Calculated properties

## gaseous W(CO)4(thf), name: tetracarbonyl(tetrahydrofuran)tungsten
G0W0@ωB97X-D3(BJ)//ωB97X-D3(BJ) results
remark: not checked against measurements
binding energy of occupied level 1, counted from the highest, with levels of like energy grouped: 7.1 eV
binding energy of occupied level 2, counted from the highest, with levels of like energy grouped: 7.4 eV
binding energy of occupied level 3, counted from the highest, with levels of like energy grouped: 12.0 eV
binding energy of occupied level 4, counted from the highest, with levels of like energy grouped: 13.0 eV
binding energy of occupied level 5, counted from the highest, with levels of like energy grouped: 13.4 eV
binding energy of occupied level 6, counted from the highest, with levels of like energy grouped: 13.6 eV

## gaseous Ru(allyl)(CO)3, name: (allyl)tricarbonylruthenium
G0W0@ωB97X-D3(BJ)//ωB97X-D3(BJ) results
remark: not checked against measurements
binding energy of occupied level 1, counted from the highest, with levels of like energy grouped: 7.3 eV
binding energy of occupied level 2, counted from the highest, with levels of like energy grouped: 9.0 eV
binding energy of occupied level 3, counted from the highest, with levels of like energy grouped: 9.2 eV
binding energy of occupied level 4, counted from the highest, with levels of like energy grouped: 9.3 eV
binding energy of occupied level 5, counted from the highest, with levels of like energy grouped: 9.3 eV
binding energy of occupied level 6, counted from the highest, with levels of like energy grouped: 9.6 eV

## gaseous Se(NH2)(NEtMe), name: amido(ethylmethylamido)selenium
G0W0@ωB97X-D3(BJ)//ωB97X-D3(BJ) results
binding energy of occupied level 1, counted from the highest, with levels of like energy grouped: 8.6 eV
binding energy of occupied level 2, counted from the highest, with levels of like energy grouped: 9.0 eV
binding energy of occupied level 3, counted from the highest, with levels of like energy grouped: 9.9 eV
binding energy of occupied level 4, counted from the highest, with levels of like energy grouped: 12.1 eV
binding energy of occupied level 5, counted from the highest, with levels of like energy grouped: 12.7 eV
binding energy of occupied level 6, counted from the highest, with levels of like energy grouped: 13.3 eV

## gaseous Rh(MeCp)(C2H4)2, name: bis(ethylene)(methylcyclopentadienyl)rhodium
G0W0@ωB97X-D3(BJ)//ωB97X-D3(BJ) results
remark: not checked against measurements
binding energy of occupied level 1, counted from the highest, with levels of like energy grouped: 7.2 eV
binding energy of occupied level 2, counted from the highest, with levels of like energy grouped: 8.0 eV
binding energy of occupied level 3, counted from the highest, with levels of like energy grouped: 8.4 eV
binding energy of occupied level 4, counted from the highest, with levels of like energy grouped: 8.6 eV
binding energy of occupied level 5, counted from the highest, with levels of like energy grouped: 8.9 eV
binding energy of occupied level 6, counted from the highest, with levels of like energy grouped: 10.0 eV

## gaseous TaCl3(OtBu), name: (tert-butoxo)trichlorotantalum
G0W0@ωB97X-D3(BJ)//ωB97X-D3(BJ) results
remark: not checked against measurements
binding energy of occupied level 1, counted from the highest, with levels of like energy grouped: 7.0 eV
binding energy of occupied level 2, counted from the highest, with levels of like energy grouped: 11.2 eV
binding energy of occupied level 3, counted from the highest, with levels of like energy grouped: 11.4 eV
binding energy of occupied level 4, counted from the highest, with levels of like energy grouped: 11.5 eV
binding energy of occupied level 5, counted from the highest, with levels of like energy grouped: 11.8 eV
binding energy of occupied level 6, counted from the highest, with levels of like energy grouped: 12.1 eV

## gaseous SeH(NEtMe), name: (ethylmethylamido)hydridoselenium
G0W0@ωB97X-D3(BJ)//ωB97X-D3(BJ) results
binding energy of occupied level 1, counted from the highest, with levels of like energy grouped: 8.9 eV
binding energy of occupied level 2, counted from the highest, with levels of like energy grouped: 9.2 eV
binding energy of occupied level 3, counted from the highest, with levels of like energy grouped: 11.6 eV
binding energy of occupied level 4, counted from the highest, with levels of like energy grouped: 12.8 eV
binding energy of occupied level 5, counted from the highest, with levels of like energy grouped: 12.9 eV
binding energy of occupied level 6, counted from the highest, with levels of like energy grouped: 13.3 eV

## gaseous La(SiH3)Cl2, name: dichloro(silyl)lanthanum
G0W0@ωB97X-D3(BJ)//ωB97X-D3(BJ) results
remark: not checked against measurements
binding energy of occupied level 1, counted from the highest, with levels of like energy grouped: 8.6 eV
binding energy of occupied level 2, counted from the highest, with levels of like energy grouped: 11.5 eV
binding energy of occupied level 3, counted from the highest, with levels of like energy grouped: 11.7 eV
binding energy of occupied level 4, counted from the highest, with levels of like energy grouped: 11.7 eV
binding energy of occupied level 5, counted from the highest, with levels of like energy grouped: 11.8 eV
binding energy of occupied level 6, counted from the highest, with levels of like energy grouped: 12.0 eV

## gaseous AlMe2(CH2Ph), name: (benzyl)dimethylaluminium
G0W0@ωB97X-D3(BJ)//ωB97X-D3(BJ) results
binding energy of occupied level 1, counted from the highest, with levels of like energy grouped: 8.2 eV